With hybrid DFT (HSE06), we obtain for hexagonal Rb3Se2S (space group P-62m, no. 189) a calculated band gap E_g of 1.9 eV.